Relaxed structures from a DFT study of these cases:
- C on Ga's site with added H near the interface of Si3N4 on the polar faces of GaN
- C on Ga's site near the interface of Si3N4 on the polar faces of GaN

They can include metastable forms and reference structures, such as a clean host or a free molecule. Learned potentials proposed many of the starting structures, and made any amorphous part.

A periodic cell (CGa74H22N146Si50, charge +2), relaxed in r2SCAN:
293
Lattice="11.4786 0 0 -0.4415 11.4701 0 -0.2932 -0.2245 23.9293" pbc="T T T"
H 7.222 10.219 0.042
N 10.159 1.236 0.438
N 0.03 6.629 0.552
N 9.182 4.404 0.696
N 1.692 0.444 0.843
N 6.991 1.956 0.81
N 3.837 2.719 0.841
N 0.757 3.573 0.843
N 6.13 4.983 0.776
N 2.173 8.846 0.846
N 10.546 9.645 0.765
N 4.302 11.083 0.786
N 3.045 5.788 0.917
N 8.305 7.351 0.94
N 5.284 8.076 0.934
N 7.413 10.377 1.024
Ga 8.738 2.494 1.23
Ga 0.4 1.683 1.342
Ga 10.137 7.848 1.304
Ga 9.224 10.978 1.277
Ga 6.529 0.258 1.433
Ga 3.382 0.904 1.443
Ga 5.689 3.168 1.395
Ga 10.946 4.88 1.419
Ga 4.752 6.26 1.42
Ga 1.76 7.03 1.387
Ga 0.854 10.19 1.354
Ga 2.578 4.08 1.461
Ga 7.845 5.557 1.463
Ga 3.924 9.333 1.497
Ga 7.018 8.597 1.611
N 0.357 1.746 3.333
N 8.789 2.494 3.262
N 10.114 7.887 3.286
N 0.84 10.136 3.338
N 9.218 10.952 3.27
N 6.54 0.172 3.401
N 3.489 0.947 3.402
N 5.657 3.256 3.367
N 2.566 4 3.412
N 10.952 4.844 3.362
N 7.881 5.555 3.406
N 4.801 6.313 3.404
N 1.641 7.082 3.415
N 3.918 9.344 3.428
N 7.047 8.577 3.539
Ga 7.006 1.979 3.937
Ga 10.548 9.691 3.897
Ga 1.695 0.464 3.961
Ga 10.092 1.242 3.97
Ga 3.902 2.734 4.015
Ga 0.8 3.512 3.979
Ga 9.198 4.24 3.968
Ga 6.093 5.023 4.004
Ga 3.002 5.803 3.977
Ga -0.127 6.623 4.019
Ga 8.431 7.313 4.023
Ga 2.119 8.864 4.014
Ga 7.475 10.424 3.998
Ga 4.348 11.147 4.046
Ga 5.243 8.067 4.067
N 10.097 1.233 5.949
N 6.989 1.956 5.922
N 0.802 3.519 5.942
N 9.184 4.215 5.927
N 10.587 9.822 5.861
N 1.709 0.481 5.95
N 3.894 2.751 5.971
N 6.089 5.03 5.953
N 2.947 5.826 5.956
N 8.664 7.249 6.047
N 5.289 8.069 6.007
N 2.118 8.868 5.975
N 7.487 10.389 5.964
N 4.343 11.136 5.997
N 11.081 6.647 6.056
H 10.362 8.902 6.207
Ga 6.555 0.18 6.598
Ga 3.464 0.969 6.611
Ga 0.385 1.726 6.616
Ga 8.735 2.445 6.58
Ga 5.661 3.219 6.587
Ga 2.567 4.021 6.603
Ga 10.925 4.67 6.615
Ga 7.847 5.432 6.581
Ga 4.751 6.292 6.601
Ga 1.654 7.117 6.617
Ga 7.064 8.623 6.602
Ga 3.915 9.35 6.611
Ga 0.855 10.193 6.614
Ga 9.216 10.95 6.61
C 9.923 7.161 6.729
N 9.987 7.438 8.037
N 8.737 2.465 8.531
N 5.653 3.205 8.535
N 10.982 4.704 8.54
N 7.829 5.492 8.493
N 4.768 6.268 8.54
N 1.695 7.076 8.53
N 7 8.609 8.516
N 3.883 9.334 8.545
N 6.552 0.163 8.558
N 3.458 0.95 8.567
N 0.388 1.695 8.593
N 2.568 3.998 8.557
N 0.817 10.13 8.589
N 9.216 10.887 8.574
Ga 9.181 4.26 9.139
Ga -0.054 6.519 9.067
Ga 8.282 7.285 9.05
Ga 5.22 8.058 9.139
Ga 10.073 1.254 9.211
Ga 6.973 1.953 9.198
Ga 3.895 2.735 9.226
Ga 6.085 4.977 9.17
Ga 3.001 5.776 9.203
Ga 2.136 8.839 9.24
Ga 7.439 10.38 9.214
Ga 4.322 11.118 9.183
Ga 1.744 0.461 9.294
Ga 0.843 3.473 9.261
Ga 10.627 9.988 9.444
N 9.191 4.331 11.044
N -0.087 6.648 10.977
N 8.372 7.377 10.954
N 10.057 1.235 11.14
N 6.133 4.977 11.108
N 2.991 5.797 11.137
N 5.248 8.034 11.063
N 4.274 11.083 11.112
N 6.986 1.952 11.156
N 3.892 2.75 11.172
N 0.822 3.521 11.243
N 2.146 8.83 11.178
N 7.43 10.388 11.165
N 1.712 0.421 11.258
N 10.557 9.767 11.351
Ga 10.953 4.87 11.638
Ga 6.465 0.151 11.73
Ga 8.761 2.561 11.708
Ga 7.869 5.622 11.699
Ga 4.787 6.243 11.712
Ga 10.089 7.894 11.714
Ga 7.005 8.57 11.683
Ga 5.662 3.208 11.795
Ga 1.66 7.048 11.798
Ga 3.942 9.272 11.76
Ga 3.487 0.959 11.879
Ga 0.347 1.706 11.869
Ga 2.602 4.046 11.939
Ga 9.091 11.023 11.942
Ga 0.97 10.108 12.062
H 3.687 1.09 13.445
H 0.209 1.482 13.398
N 8.953 2.95 13.545
N 6.109 0.011 13.558
N 10.801 5.207 13.56
N 8.094 5.781 13.603
N 5.016 6.098 13.598
N 9.999 7.825 13.601
N 6.99 8.271 13.564
N 1.396 7.132 13.713
N 4.064 8.68 13.731
N 2.957 4.277 13.799
N 9.039 -0.015 13.937
N 5.585 3.129 13.87
H -0.005 4.542 13.984
N 1.573 9.815 13.96
H 6.557 3.385 14.087
Si 9.158 4.577 14.069
Si 8.404 7.423 14.141
H 4.267 9.614 14.125
Si 5.503 7.606 14.19
Si -0.217 6.841 14.258
Si 4.56 4.648 14.365
H 0.454 2.658 14.454
Si 2.389 8.327 14.478
H 9.338 10.966 14.503
Si 5.624 1.337 14.608
Si 6.967 11.172 14.628
Si 8.848 1.724 14.721
N 0.553 3.412 15.137
N 7.277 1.372 15.291
Si 2.178 3.906 15.271
Si 0.899 10.601 15.258
N 1.528 0.807 15.505
N 9.212 4.335 15.733
N 10.673 10.648 15.672
N 3.375 2.739 15.847
N 8.474 7.859 15.843
N 4.667 0.462 15.907
N 10.11 1.841 15.906
N 5.7 7.649 15.896
N 6.596 10.168 15.926
N -0.385 6.791 16.002
N 4.715 4.832 16.09
Si 10.621 3.467 16.17
N 2.809 8.037 16.157
Si -0.094 0.806 16.288
Si 3.027 1.178 16.283
H 9.036 5.115 16.354
N 1.957 5.257 16.393
Si 7.045 8.583 16.446
Si 9.806 7.583 16.895
Si 4.38 7.922 16.896
N 1.289 10.018 16.889
Si 5.277 10.86 16.926
Si 4.544 3.341 16.989
H 6.439 2.07 17.084
Si 3.449 5.392 17.206
Si 0.504 5.754 17.151
Si -0.364 10.193 17.297
N 4.249 9.572 17.523
N 11.077 4.213 17.61
Si 2.513 9.163 17.603
N 5.701 2.362 17.729
H 6.81 6.041 17.842
N 2.599 1.349 17.93
N 10.3 8.913 17.936
N -0.139 0.312 18.003
N 9.397 6.431 18.083
N 4.066 6.698 18.099
N 6.856 0.115 18.175
N 3.497 4 18.2
N 7.09 8.761 18.155
H 2.06 0.605 18.346
N 0.606 6.75 18.584
H 8.741 2.139 18.662
Si 7.928 5.987 18.797
Si 2.674 2.728 18.941
Si 7.376 10.356 18.885
N 9.649 2.203 19.117
Si 10.066 3.884 19.054
Si 5.918 1.27 19.16
N 8.359 4.423 19.341
N 2.111 8.849 19.335
Si 10.365 0.681 19.416
Si 10.567 6.51 19.369
N 8.983 10.669 19.504
Si 10.112 9.293 19.644
Si 6.505 8.12 19.723
Si 4.279 6.275 19.827
Si 1.608 7.268 19.94
N 4.982 -0.07 19.96
N 1.299 3.025 19.967
N 3.813 2.299 20.13
N 10.933 4.977 20.077
N 5.43 4.901 20.177
N 2.566 5.859 20.271
N 7.502 6.856 20.252
N 9.9 7.767 20.319
N 4.896 7.92 20.274
N 6.645 9.748 20.323
N 6.404 2.471 20.379
Si 7.117 4.037 20.44
N 2.145 0.317 20.513
Si 1.13 4.653 20.611
N -0.026 9.886 20.597
Si 1.719 10.062 20.585
Si 3.778 0.737 20.801
Si 4.898 3.366 20.762
Si 4.784 9.728 20.807
N 10.989 0.937 21.135
Si 1.132 1.596 21.055
H -0.387 10.698 21.115
Si 8.695 7.372 21.474
H 0.165 8.234 21.523
N 0.707 7.371 21.566
N 3.139 9.87 21.682
Si 7.262 10.091 21.923
N 8.364 0.284 22.148
N 7.364 4.304 22.184
N 0.781 4.831 22.326
N 8.207 8.742 22.337
N 4.518 3.637 22.424
N 9.55 6.029 22.374
N 5.533 10.138 22.415
H 7.556 0.831 22.47
N 4.077 0.934 22.483
Si 9.803 1.262 22.483
N 1.672 2.299 22.545
N 10.119 3.037 22.526
H 5.491 6.129 22.582
Si -0.158 6.237 22.64
Si 8.97 4.4 22.837
Si 5.787 4.727 22.944
Si 3.427 2.405 23.044
Si 0.38 3.355 23.041
Si 4.05 10.819 22.957
H 10.182 9.408 23.672
H 5.057 7.917 23.844
H 1.946 8.592 23.753
H 7.931 7.294 23.859

A periodic cell (CGa74H22N146Si50, charge +2), relaxed in r2SCAN:
293
Lattice="11.4786 0 0 -0.4415 11.4701 0 -0.2932 -0.2245 23.9293" pbc="T T T"
H 7.206 10.32 0.023
N 10.156 1.237 0.445
N 0.034 6.622 0.521
N 9.18 4.401 0.687
N 10.538 9.651 0.735
N 6.986 1.971 0.813
N 3.832 2.714 0.841
N 0.757 3.566 0.835
N 6.12 4.981 0.763
N 2.163 8.861 0.828
N 4.297 11.094 0.786
N 1.68 0.438 0.868
N 3.051 5.776 0.884
N 8.271 7.348 0.888
N 5.253 8.08 0.893
N 7.406 10.409 1.011
Ga 8.737 2.494 1.231
Ga 10.113 7.837 1.195
Ga 1.778 7.033 1.33
Ga 9.221 10.979 1.271
Ga 6.515 0.279 1.438
Ga 0.392 1.687 1.353
Ga 5.68 3.176 1.399
Ga 10.946 4.873 1.392
Ga 7.833 5.55 1.432
Ga 4.75 6.261 1.403
Ga 0.837 10.184 1.357
Ga 3.374 0.906 1.451
Ga 2.575 4.079 1.456
Ga 6.987 8.62 1.532
Ga 3.914 9.345 1.484
N 10.097 7.842 3.171
N 0.348 1.749 3.344
N 8.797 2.49 3.268
N 10.96 4.841 3.336
N 9.219 10.922 3.287
N 6.528 0.195 3.399
N 3.463 0.947 3.414
N 5.649 3.267 3.372
N 2.561 4.005 3.407
N 7.877 5.55 3.376
N 4.807 6.32 3.386
N 1.682 7.099 3.353
N 3.913 9.363 3.412
N 0.801 10.116 3.367
N 7.014 8.605 3.46
Ga 10.513 9.606 3.836
Ga 7.006 1.997 3.945
Ga -0.077 6.627 3.881
Ga 8.377 7.335 3.883
Ga 1.668 0.453 3.976
Ga 10.091 1.223 3.983
Ga 3.893 2.738 4.023
Ga 0.798 3.517 3.991
Ga 9.206 4.249 3.956
Ga 6.095 5.035 4.009
Ga 3.014 5.807 3.966
Ga 5.233 8.08 4.047
Ga 2.13 8.869 4.005
Ga 7.448 10.433 3.984
Ga 4.34 11.162 4.05
N 7.003 1.992 5.92
N 9.209 4.244 5.91
N 2.96 5.844 5.942
N 11.111 6.866 5.934
N 8.736 7.448 5.922
N 10.429 9.216 5.931
N 7.454 10.421 5.939
N 1.633 0.412 5.961
N 10.102 1.138 5.954
N 3.885 2.758 5.977
N 0.768 3.569 5.952
N 6.151 5.085 5.955
C 10.092 7.84 5.985
N 5.301 8.094 5.985
N 2.157 8.889 5.955
N 4.341 11.165 5.994
Ga 6.55 0.223 6.601
Ga 3.429 0.961 6.618
Ga 0.363 1.738 6.628
Ga 8.762 2.447 6.584
Ga 5.678 3.259 6.587
Ga 2.558 4.043 6.604
Ga 10.91 4.823 6.595
Ga 7.947 5.544 6.561
Ga 4.774 6.317 6.599
Ga 1.679 7.155 6.599
Ga 7.069 8.662 6.582
Ga 3.936 9.378 6.615
Ga 0.816 10.086 6.642
Ga 9.194 10.83 6.628
H 10.187 8.153 7.814
N 8.765 2.505 8.526
N 5.674 3.249 8.529
N 10.988 4.83 8.522
N 7.897 5.597 8.476
N 4.785 6.299 8.534
N 1.696 7.102 8.518
N 7.023 8.626 8.503
N 3.897 9.358 8.543
N 6.559 0.195 8.554
N 3.448 0.972 8.563
N 0.387 1.744 8.587
N 2.574 4.031 8.551
N 0.801 10.146 8.59
N 9.238 10.894 8.567
N 10.123 7.954 8.8
Ga 9.206 4.309 9.138
Ga 5.24 8.088 9.143
Ga 10.087 1.237 9.199
Ga 6.994 1.987 9.192
Ga 3.9 2.761 9.214
Ga 0.834 3.528 9.244
Ga 6.129 5.027 9.153
Ga 3.013 5.808 9.2
Ga -0.032 6.597 9.201
Ga 8.318 7.359 9.178
Ga 2.14 8.869 9.243
Ga 7.453 10.405 9.211
Ga 4.323 11.148 9.182
Ga 1.714 0.459 9.281
Ga 10.57 9.758 9.43
N 9.201 4.348 11.048
N 10.061 1.242 11.13
N 6.996 1.967 11.148
N 6.148 4.991 11.095
N 3.008 5.811 11.136
N -0.05 6.631 11.096
N 8.343 7.378 11.07
N 5.255 8.055 11.069
N 4.281 11.097 11.107
N 1.718 0.427 11.247
N 3.899 2.763 11.159
N 0.827 3.532 11.229
N 2.148 8.837 11.184
N 7.439 10.399 11.163
N 10.561 9.767 11.397
Ga 6.477 0.164 11.722
Ga 8.776 2.57 11.703
Ga 10.963 4.863 11.685
Ga 7.868 5.622 11.743
Ga 4.803 6.257 11.708
Ga 6.999 8.595 11.73
Ga 0.355 1.711 11.848
Ga 5.668 3.221 11.78
Ga 1.687 7.053 11.845
Ga 10.097 7.9 11.771
Ga 3.94 9.288 11.764
Ga 3.488 0.97 11.864
Ga 2.608 4.056 11.928
Ga 9.12 11.021 11.932
Ga 0.951 10.116 12.056
H 3.712 1.106 13.434
H 0.219 1.508 13.381
N 6.11 0.002 13.549
N 8.951 2.948 13.55
N 10.796 5.192 13.603
N 8.082 5.768 13.648
N 5.019 6.099 13.596
N 6.988 8.279 13.605
N 10.001 7.812 13.652
N 4.066 8.679 13.743
N 2.955 4.274 13.795
N 1.408 7.125 13.753
N 9.037 -0.015 13.938
N 5.586 3.13 13.859
H -0.015 4.524 14.029
N 1.58 9.814 13.965
H 6.558 3.383 14.081
Si 9.152 4.566 14.1
H 4.27 9.614 14.133
Si 8.403 7.413 14.169
Si 5.5 7.605 14.205
Si -0.211 6.829 14.285
Si 4.562 4.646 14.358
H 0.454 2.648 14.464
Si 2.393 8.331 14.496
H 9.334 10.961 14.499
Si 5.619 1.33 14.594
Si 6.966 11.165 14.625
Si 8.845 1.714 14.72
N 0.557 3.394 15.154
N 7.269 1.366 15.287
Si 2.182 3.899 15.269
Si 0.9 10.593 15.259
N 1.525 0.8 15.504
N 10.673 10.635 15.677
N 3.378 2.731 15.842
N 9.206 4.311 15.762
N 4.666 0.452 15.902
N 10.106 1.827 15.91
N 5.697 7.64 15.911
N 8.471 7.848 15.869
N 6.594 10.164 15.93
N -0.382 6.777 16.026
N 4.717 4.825 16.086
Si 10.622 3.45 16.185
N 2.811 8.035 16.176
Si -0.096 0.794 16.286
Si 3.027 1.169 16.277
H 9.038 5.096 16.378
N 1.961 5.248 16.397
Si 7.042 8.578 16.451
Si 9.809 7.573 16.908
Si 4.381 7.919 16.911
N 1.292 10.018 16.896
Si 5.277 10.856 16.925
Si 4.548 3.332 16.982
H 6.438 2.057 17.078
Si 3.455 5.384 17.204
Si 0.51 5.74 17.16
Si -0.362 10.184 17.3
N 4.253 9.571 17.536
N 11.084 4.198 17.623
Si 2.516 9.164 17.608
N 5.703 2.352 17.727
H 6.813 6.032 17.844
N 2.601 1.339 17.926
N 10.307 8.904 17.947
N -0.139 0.304 18.006
N 9.401 6.421 18.096
N 4.071 6.687 18.107
N 6.859 0.109 18.178
N 3.504 3.991 18.198
N 7.087 8.756 18.161
H 2.049 0.599 18.333
N 0.611 6.736 18.594
H 8.745 2.13 18.653
Si 7.93 5.978 18.8
Si 2.677 2.718 18.933
Si 7.376 10.349 18.887
N 9.645 2.194 19.123
Si 10.067 3.874 19.059
Si 5.92 1.262 19.157
N 8.361 4.415 19.346
N 2.114 8.842 19.341
Si 10.363 0.672 19.414
Si 10.572 6.5 19.376
N 8.983 10.659 19.511
Si 10.116 9.285 19.649
Si 6.504 8.113 19.723
Si 4.282 6.265 19.829
Si 1.615 7.257 19.939
N 4.984 -0.08 19.963
N 1.304 3.013 19.965
N 3.814 2.289 20.125
N 10.935 4.966 20.085
N 5.433 4.891 20.18
N 2.571 5.847 20.275
N 7.501 6.85 20.254
N 9.906 7.759 20.325
N 4.897 7.912 20.281
N 6.644 9.741 20.326
N 6.403 2.46 20.38
Si 7.116 4.025 20.437
N 2.147 0.306 20.512
Si 1.138 4.641 20.604
N -0.024 9.876 20.61
Si 1.721 10.052 20.588
Si 3.779 0.73 20.797
Si 4.897 3.355 20.757
Si 4.784 9.721 20.809
Si 1.134 1.586 21.05
N 10.991 0.928 21.136
H -0.383 10.691 21.123
Si 8.695 7.364 21.468
H 0.172 8.224 21.522
N 0.714 7.359 21.563
N 3.14 9.862 21.689
Si 7.264 10.08 21.92
N 8.367 0.274 22.151
N 7.361 4.295 22.182
N 0.788 4.816 22.32
N 8.208 8.732 22.337
N 4.512 3.63 22.419
N 9.55 6.018 22.367
N 5.535 10.134 22.42
H 7.557 0.825 22.458
N 4.078 0.931 22.479
Si 9.804 1.256 22.476
N 1.671 2.283 22.545
N 10.118 3.028 22.523
H 5.49 6.124 22.571
Si -0.155 6.221 22.617
Si 8.968 4.39 22.826
Si 5.78 4.721 22.93
Si 3.425 2.398 23.041
Si 0.381 3.342 23.033
Si 4.051 10.819 22.954
H 10.194 9.456 23.641
H 1.935 8.64 23.734
H 7.874 7.274 23.807
H 4.998 7.913 23.801

A periodic cell (CGa74H22N146Si50), relaxed in r2SCAN:
293
Lattice="11.4786 0 0 -0.4415 11.4701 0 -0.2932 -0.2245 23.9293" pbc="T T T"
H 7.328 10.33 0.032
N 10.151 1.223 0.47
N 0.016 6.631 0.558
N 9.178 4.403 0.701
N 6.986 1.964 0.803
N 3.824 2.712 0.845
N 6.11 4.976 0.765
N 10.526 9.629 0.812
N 4.292 11.089 0.783
N 1.663 0.423 0.891
N 0.742 3.572 0.857
N 3.026 5.784 0.904
N 8.28 7.347 0.918
N 5.243 8.078 0.884
N 2.138 8.857 0.877
N 7.427 10.408 1.031
Ga 8.731 2.493 1.267
Ga 6.524 0.268 1.449
Ga 0.385 1.687 1.385
Ga 5.68 3.167 1.414
Ga 4.735 6.263 1.418
Ga 1.748 7.03 1.413
Ga 10.103 7.833 1.355
Ga 0.812 10.177 1.444
Ga 9.239 10.963 1.375
Ga 3.363 0.897 1.463
Ga 2.567 4.081 1.479
Ga 10.938 4.891 1.455
Ga 7.827 5.553 1.465
Ga 6.98 8.613 1.549
Ga 3.903 9.337 1.495
N 8.796 2.482 3.286
N 10.048 7.831 3.309
N 6.527 0.188 3.403
N 3.459 0.94 3.413
N 0.336 1.757 3.364
N 5.637 3.244 3.37
N 2.55 3.995 3.421
N 10.953 4.873 3.394
N 7.852 5.52 3.369
N 4.795 6.312 3.385
N 1.642 7.09 3.414
N 6.972 8.612 3.442
N 3.893 9.365 3.411
N 0.768 10.113 3.43
N 9.232 10.896 3.367
Ga 1.662 0.46 3.989
Ga 10.085 1.211 4.024
Ga 7.002 1.987 3.964
Ga 3.886 2.728 4.034
Ga 0.778 3.532 4.024
Ga 9.19 4.259 3.991
Ga 6.084 5.018 4.022
Ga 3.006 5.802 3.979
Ga 2.119 8.869 4.041
Ga 7.439 10.405 4.016
Ga -0.129 6.668 4.097
Ga 8.296 7.313 4.07
Ga 5.216 8.079 4.059
Ga 10.501 9.551 4.059
Ga 4.338 11.154 4.058
N 7.008 1.972 5.934
N 9.206 4.249 5.939
N 3.015 5.791 5.943
N 8.208 7.281 5.926
N 1.676 0.502 5.963
N 10.103 1.136 5.988
N 3.88 2.739 5.984
N 0.761 3.585 5.981
N 6.074 4.987 5.957
N 5.185 8.095 5.987
N 2.15 8.902 5.982
N 7.452 10.389 5.963
N 4.345 11.169 6.003
N -0.173 6.822 6.116
N 10.561 9.392 6.102
Ga 7.858 5.555 6.526
Ga 7.009 8.573 6.539
Ga 6.572 0.193 6.6
Ga 3.452 0.971 6.629
Ga 0.357 1.766 6.637
Ga 8.77 2.457 6.587
Ga 5.662 3.223 6.594
Ga 2.562 4.023 6.609
Ga 10.909 4.883 6.624
Ga 4.793 6.292 6.586
Ga 1.777 7.093 6.59
Ga 3.911 9.381 6.618
Ga 0.858 10.211 6.621
Ga 9.213 10.788 6.648
C 10.851 8.099 6.917
H 0.327 8.367 7.342
N 10.186 7.906 8.285
N 8.77 2.481 8.539
N 5.674 3.228 8.546
N 7.886 5.54 8.476
N 4.8 6.284 8.537
N 1.753 7.092 8.539
N 7 8.631 8.495
N 6.56 0.191 8.563
N 3.457 0.97 8.584
N 0.396 1.734 8.606
N 2.584 4.019 8.566
N 10.995 4.798 8.558
N 3.913 9.363 8.558
N 0.85 10.17 8.601
N 9.226 10.887 8.591
Ga 8.373 7.355 8.94
Ga 9.203 4.291 9.118
Ga 6.141 5.015 9.142
Ga -0.022 6.594 9.12
Ga 5.254 8.075 9.127
Ga 10.094 1.219 9.196
Ga 7.001 1.974 9.189
Ga 3.909 2.753 9.223
Ga 0.841 3.518 9.245
Ga 3.037 5.796 9.204
Ga 2.168 8.868 9.232
Ga 7.444 10.383 9.185
Ga 4.333 11.145 9.18
Ga 1.724 0.461 9.3
Ga 10.58 9.691 9.274
N 8.403 7.39 10.913
N 9.216 4.334 11.039
N -0.047 6.648 11.03
N 10.078 1.239 11.135
N 6.163 4.99 11.095
N 3.021 5.803 11.146
N 5.265 8.042 11.065
N 4.29 11.097 11.116
N 7.006 1.959 11.158
N 3.912 2.763 11.178
N 0.84 3.532 11.24
N 2.167 8.837 11.183
N 7.442 10.391 11.151
N 1.733 0.438 11.28
N 10.577 9.74 11.293
Ga 10.973 4.874 11.636
Ga 6.491 0.152 11.717
Ga 8.786 2.563 11.692
Ga 7.905 5.644 11.657
Ga 4.818 6.249 11.699
Ga 10.105 7.901 11.713
Ga 7.035 8.567 11.653
Ga 3.959 9.282 11.748
Ga 5.689 3.226 11.775
Ga 1.692 7.055 11.808
Ga 3.51 0.97 11.871
Ga 0.36 1.718 11.86
Ga 2.616 4.055 11.927
Ga 9.137 10.997 11.857
Ga 0.951 10.108 12.011
H 0.212 1.526 13.395
N 6.11 -0.014 13.546
H 3.793 1.129 13.454
N 8.961 2.95 13.541
N 10.809 5.206 13.567
N 8.105 5.785 13.584
N 5.024 6.097 13.596
N 10.008 7.827 13.61
N 6.999 8.272 13.555
N 1.411 7.129 13.728
N 4.071 8.68 13.735
N 2.957 4.275 13.8
N 9.034 -0.009 13.926
N 5.588 3.135 13.864
H 0.001 4.542 13.987
N 1.575 9.815 13.958
H 6.558 3.383 14.092
Si 9.162 4.577 14.055
Si 8.412 7.421 14.13
H 4.279 9.616 14.118
Si 5.511 7.608 14.178
Si -0.209 6.84 14.255
H 0.449 2.66 14.447
Si 4.564 4.647 14.355
Si 2.395 8.335 14.474
H 9.332 10.965 14.477
Si 5.598 1.322 14.567
Si 6.968 11.172 14.615
Si 8.841 1.714 14.703
N 0.553 3.402 15.145
N 7.261 1.372 15.27
Si 2.178 3.902 15.266
Si 0.897 10.594 15.253
N 1.522 0.801 15.506
N 9.209 4.338 15.725
N 10.672 10.64 15.678
N 3.368 2.732 15.847
N 8.474 7.854 15.841
N 4.659 0.451 15.901
N 10.099 1.836 15.906
N 5.702 7.647 15.892
N 6.599 10.169 15.923
N -0.383 6.788 16.006
N 4.712 4.827 16.087
Si 10.612 3.462 16.163
N 2.811 8.036 16.161
Si -0.103 0.801 16.283
Si 3.022 1.17 16.28
H 9.045 5.123 16.341
N 1.954 5.251 16.396
Si 7.046 8.582 16.438
Si 9.807 7.579 16.891
Si 4.383 7.919 16.892
N 1.291 10.018 16.895
Si 5.275 10.857 16.915
Si 4.538 3.335 16.981
H 6.423 2.053 17.066
Si 0.501 5.748 17.15
Si 3.449 5.387 17.202
Si -0.362 10.191 17.299
N 4.253 9.568 17.525
N 11.068 4.205 17.608
Si 2.515 9.158 17.601
N 5.695 2.353 17.72
H 6.81 6.035 17.835
N 2.591 1.345 17.928
N 10.301 8.909 17.937
N -0.145 0.309 18.005
N 9.396 6.428 18.083
N 4.068 6.692 18.098
N 6.853 0.112 18.173
N 3.494 3.995 18.198
N 7.089 8.758 18.151
H 2.047 0.603 18.341
N 0.604 6.741 18.588
H 8.742 2.128 18.657
Si 7.926 5.981 18.793
Si 2.67 2.724 18.939
Si 7.371 10.352 18.881
N 9.644 2.196 19.122
Si 10.061 3.877 19.05
Si 5.91 1.267 19.154
N 8.354 4.417 19.338
N 2.108 8.842 19.336
Si 10.362 0.675 19.424
Si 10.565 6.502 19.37
N 8.978 10.663 19.505
Si 10.108 9.285 19.643
Si 6.502 8.117 19.719
Si 4.276 6.269 19.826
Si 1.603 7.26 19.945
N 4.974 -0.074 19.953
N 1.298 3.019 19.974
N 3.814 2.29 20.12
N 10.927 4.968 20.076
N 5.426 4.893 20.17
N 7.498 6.851 20.246
N 2.564 5.853 20.275
N 9.898 7.76 20.318
N 4.894 7.915 20.273
N 6.637 9.746 20.318
N 6.399 2.466 20.373
Si 7.115 4.03 20.443
N 2.137 0.314 20.514
Si 1.12 4.645 20.622
N -0.03 9.88 20.594
Si 1.716 10.057 20.584
Si 3.772 0.732 20.799
Si 4.894 3.359 20.759
Si 4.777 9.729 20.806
N 10.983 0.926 21.144
Si 1.123 1.59 21.065
H -0.391 10.69 21.114
Si 8.693 7.362 21.473
H 0.159 8.223 21.527
N 0.701 7.359 21.569
N 3.134 9.87 21.678
Si 7.253 10.084 21.92
N 8.359 0.274 22.16
N 7.359 4.295 22.183
N 0.766 4.82 22.332
N 8.203 8.738 22.32
N 4.506 3.63 22.416
N 9.544 6.017 22.369
N 5.525 10.139 22.407
H 7.559 0.813 22.514
N 4.07 0.933 22.477
Si 9.798 1.246 22.516
N 10.113 3.021 22.536
N 1.661 2.29 22.554
H 5.488 6.114 22.563
Si -0.167 6.231 22.662
Si 8.963 4.388 22.853
Si 5.777 4.717 22.947
Si 4.046 10.82 22.963
Si 3.419 2.399 23.053
Si 0.368 3.346 23.061
H 10.172 9.41 23.72
H 7.936 7.267 23.836
H 4.981 7.904 23.793
H 1.876 8.626 23.783
